Calculated properties

With DFT (r2SCAN), we obtain for KLiSiF6 (space group P42/mmc) a formation energy of -3.36 eV/atom.

Calculations on half-Heusler LuPdSb with DFT (r2SCAN) yield a formation energy of -1.17 eV/atom.

With DFT (r2SCAN), we obtain for KBaCaPt (space group P3m1) a formation energy of -0.49 eV/atom.

Calculations on GaAl₃O₆ (space group Pna2₁) with DFT (r2SCAN) yield a formation energy of -2.99 eV/atom.